First-principles data

When Ag2 As1 Cu1 S4 (space group #5) is calculated with Boltzmann equation in r²SCAN, the share of the lattice thermal conductivity that is tunnelling between modes at 300 K by the Boltzmann equation in r2SCAN is 61.00 %, the ratio of the best direction's lattice thermal conductivity to the worst's at 300 K by the Boltzmann equation in r2SCAN is 1.21, the lattice thermal conductivity in its worst direction at 300 K by the Boltzmann equation in r2SCAN is 0.29 W/(m K), the mean width of the phonons, as a share of their frequency, at 300 K by the Boltzmann equation in r2SCAN is 7.10 % and the mean lattice thermal conductivity in r2SCAN at 300 K is 0.33 W/(m K).
We ran r²SCAN on Al9 Co3 Y2 (space group #15) and found that its formation energy is -0.53 eV/atom.
We ran r²SCAN on Fe7 Sb4 Ti5 (space group #215) and found that its magnetic moment is 0.19 μB/atom.
When Cu3 Nb2 O8 (space group #2) is calculated with HSE, the free path beyond which half of the heat is carried at 300 K by the Boltzmann equation in HSE06 is 31.3 nm and the share of the heat-carrying phonons' scattering that is by four-phonon collisions at 300 K by the Boltzmann equation in HSE06 is 7.6 %.
We ran r²SCAN on Bi3 Ga4 Sb1 (space group #121) and found that its shear modulus is 27 GPa and its Young's modulus is 67 GPa.
We ran HSE on As1 Cs3 Te3 (space group #15) and found that its calculated least direct gap is 1.48 eV.
We ran anisotropic Eliashberg theory in r²SCAN on Al1 Mg2 N2 (space group #164) (spin-orbit: if heavy) and found that its superconducting temperature by anisotropic Eliashberg theory in r2SCAN, with any correction for spin-orbit coupling is 0.0 K.
When Mn3Fe3Si2 (space group R3m) is calculated with r²SCAN (remark: the magnetic order is undecided), the largest atomic moment is 3.01 μB, the magnetisation is 0.00 T, the size of the spin polarisation at Fermi level is 0.00 % and the lead of parallel spins over the best other order is -2 meV per magnetic atom.